## ion-pair production in the gas phase (e + PFBr2 → PFBr⁺ + Br⁻ + e)
B2GP-PLYP-D3(BJ)//ωB97X-D3(BJ) results
remark: not checked against measurements
thermochemical threshold energy at 0 K: 8.06 eV

## amorphous 3:2:1 indium-gallium-zinc oxide, O atom (bonded to 2 Ga and 1 Zn; 3.99 Å from the defect) at an O vacancy (charge 0; the missing O was bonded to 2 In and 2 Ga; nearest metals In at 1.9 Å, Ga at 2.2 Å, In at 2.3 Å, Ga at 2.4 Å and In at 2.9 Å)
r2SCAN results
remark: such values missed their lab check; a learned potential made the glass; the sign means little, as η is near 1
quadrupole coupling C_Q of ¹⁷O: -4.07 MHz
field-gradient asymmetry η: 0.90

## one Au atom on free-standing monolayer 1H-MoS2 with a vacancy of one Mo and three of its S neighbours (cut from the upper face), where it lands from below
r2SCAN+rVV10 results
remark: this method missed its lab check
height above the sheet's mid-plane: -1.91 Å

## periclase (magnesium oxide), point defect Al_Mg, charge state +1, free-carrier scattering neglected, defect concentration 1 × 10²⁰ cm⁻³
HSE06 (partly with r2SCAN force constants) + T-matrix and Boltzmann transport results
remark: the same calculation in r2SCAN missed its lab check on dopants that give free carriers; the defect's scattering is probably a little low
lattice thermal conductivity at 300 K (free paths limited by boundaries to 20 nm): 18.4 W/(m K)
lattice thermal conductivity at 300 K (free paths limited by boundaries to 100 nm): 30.1 W/(m K)
lattice thermal conductivity at 300 K (free paths limited by boundaries to 1000 nm): 41.2 W/(m K)